Simulation summary

## C on the shared Ge/Si sublattice at the interface of PtSi(110) with Si0.5Ge0.5(111), sheet concentration of 0.63×10¹⁴ atoms/cm²
r²SCAN results
remark: another sort of site lies lower; an idealized interface; this method failed its lab check
dopant energy at the interface relative to that in bulk Si0.5Ge0.5: -1.46 eV
dopant energy at the interface relative to that in bulk PtSi: -3.90 eV

## vertical W0.25Mo0.75Te2/PtSe2 heterostructure of monolayers
r2SCAN+rVV10 results
interlayer adhesion energy: 16.16 meV Å⁻²
vdW gap width: 3.656 Å
interfacial dipole step ΔV: -0.19 eV

## Ga0.9375In0.0625Sb–Ga0.125In0.875As heterointerface, pseudomorphic on InAs(001)
HSE06+SOC results
barrier height for electrons going from the first layer to the second layer: -0.849 eV
barrier height for holes going from the first layer to the second layer: 0.589 eV
calculated band gap Eg of the first layer: 0.516 eV
calculated band gap Eg of the second layer: 0.256 eV

## Li2Te(111)/ThCu2P2(0001) interface
r2SCAN+rVV10 results
W_sep: 0.56 J m-2
shortest interatomic distance across the interface: 2.60 Å
interface dipole barrier: -0.99 eV

## interface between Mo(110) and bixbyite-type Y2O3(110)
r2SCAN+rVV10 with HSE06 band edges results
n-type Schottky barrier height: 2.00 eV

## CuInTe2(001)/CdSnAs2(100), fit 2
r2SCAN+rVV10 with HSE06 band edges results
remark: not checked against measurements
barrier height for holes going from the film to the substrate: 0.34 eV
barrier height for electrons going from the substrate to the film: 0.98 eV

## hexagonal NbN(10-10)/Zn2SiO4(11-20) interface
r2SCAN+rVV10 results
shortest interatomic distance across the interface: 2.02 Å
interface dipole barrier: -0.01 eV

## trigonal GeO2(10-10)/Al(111) interface
r2SCAN+rVV10 results
remark: an idealized interface; this method failed its lab check
inverse interfacial capacitance density in the static limit: -0.2 m²/F
excess equivalent oxide thickness Δteq with ions relaxed in the field: -0.1 Å

## Pm-3m ScPt3(111) on P63/mmc MoS2(0001)
r2SCAN+rVV10 results
shortest interatomic distance across the interface: 2.42 Å
interface dipole barrier: 0.13 eV

## 6H-SiC(0001) with a ScGe overlayer
r2SCAN with HSE06 band edges results
remark: this method failed its lab check
n-type Schottky barrier height: 1.07 eV
p-type Schottky barrier height: 1.84 eV

## crystalline NiRu on amorphous ZrO2
r2SCAN with HSE06 band edges results
remark: a learned potential made the glass; doubtful
p-type Schottky barrier height: 3.464 eV

## (100)-oriented NiSi contact on (111)-oriented silicon, with phosphorus substituted for silicon at the interface, sheet concentration of 1.3×10¹⁴ atoms/cm²
HSE06 results
remark: an idealized interface; the same calculation in r2SCAN failed its lab check
electron Schottky barrier height: 0.37 eV
Schottky barrier height for holes: 0.78 eV

## HfMo2(100)/Na3PaF8(001) interface
r2SCAN+rVV10 results
shortest interatomic distance across the interface: 2.31 Å
interface dipole barrier: 2.44 eV

## crystalline NbTc on amorphous Al2O3, interfacial oxygen 4.5 nm⁻²
r²SCAN results
remark: a learned potential made the glass; this method failed its lab check
Φm,eff: 4.146 eV

## ScCu on ZnO(000-1)
r2SCAN with HSE06 band edges results
remark: this method failed its lab check
n-type Schottky barrier height: -0.60 eV
p-type Schottky barrier height: 3.10 eV

## Tb(0001)/rhombohedral InSe(0001) interface
r2SCAN+rVV10 results
remark: this method failed a lab check: work of separation
W_sep: 1.78 J m-2

## crystalline TaAlN2 on amorphous HfO2
r2SCAN with HSE06 band edges results
remark: a learned potential made the glass; doubtful
p-type Schottky barrier height: 4.184 eV

## a-SiO2/largely crystalline HfO2 with a mixed TaO_x–CeO_x layer (75% Ta, 25% Ce)
r²SCAN results
remark: a learned potential made the glass
Vth shift: -0.377 V
thickness increase: 3.251 Å
energy relative to the crystalline oxide, normalised per cation: 0.268 eV

## GaAs0.5Sb0.5/AlAs0.3125Sb0.6875 on InP(001)
HSE06+SOC results
barrier height for electrons going from the first layer to the second layer: 0.367 eV
barrier height for holes going from the first layer to the second layer: 0.215 eV
calculated band gap Eg of the first layer: 0.741 eV
calculated band gap Eg of the second layer: 1.324 eV

## P63/mmc RhTe(10-10) on Pnma Sr3GeO(100)
r2SCAN+rVV10 results
remark: this method failed a lab check: work of separation
W_sep: 1.33 J m-2

## Al3Ir on amorphous HfO2
r²SCAN results
remark: a learned potential made the glass
vacuum work function of the separated metal slab: 4.114 eV
unrelaxed Wad: 2.182 J m-2

## Ni2Ge(001)/YGa2(0001) interface
r2SCAN+rVV10 results
W_sep: 3.59 J m-2
shortest interatomic distance across the interface: 2.69 Å
ΔΦ (film relative to the substrate): 0.98 eV

## interface between Sn(100) and rhombohedral trifluoride-type AlF3(11−20)
r2SCAN+rVV10 results
interfacial spacing d: 2.60 Å

## interface between Bi(0001) and V-terminated cubic perovskite-type SrVO3(001)
r2SCAN+rVV10 results
W_sep: 0.49 J m-2
work of adhesion (limited to the metal's work of cohesion): 0.49 J m-2
angle of contact: 55 °
interfacial spacing d: 2.87 Å

## I-42d ZnSiAs2(100) on F-43m GaP(100), fit 2
r2SCAN+rVV10 with HSE06 band edges results
remark: not checked against measurements
barrier height for holes going from the film to the substrate: 0.38 eV
barrier height for electrons going from the substrate to the film: -0.14 eV

## Pb2ZrTiO6(100) [perovskite (110)]/BAs(110)
r2SCAN+rVV10 with HSE06 band edges results
barrier height for holes going from the film to the substrate: -2.57 eV

## V4As3 on Si(111)
r²SCAN results
areal energy density of the interface: 0.95 J m-2

## NbSi2 on AlN(000-1)
r²SCAN results
areal energy density of the interface: 2.86 J m-2

## ZrSi on Si(001), with segregated P
r2SCAN with HSE06 band edges results
remark: this method failed its lab check
n-type Schottky barrier height: 0.45 eV
p-type Schottky barrier height: 0.67 eV

## Fm-3m LaTe(100) on R-3c MgCO3(10-14)
r2SCAN+rVV10 with HSE06 band edges results
remark: this method failed a lab check: a barrier's change between two metals on one substrate
n-type Schottky barrier height: 1.29 eV
p-type Schottky barrier height: 5.86 eV

## Pd in place of Ni at the interface of NiSi(001) on Si(001), 0.56×10¹⁴ per cm²
r²SCAN results
remark: an idealized interface; this method failed its lab check
dopant-induced shift of the electron Schottky barrier: -0.01 eV

## AlInAs2(001) [zincblende (100)]/cubic CdSe(100), fit 4
HSE06 results
remark: not checked against measurements
barrier height for holes going from the film to the substrate: 0.43 eV
barrier height for electrons going from the substrate to the film: 0.45 eV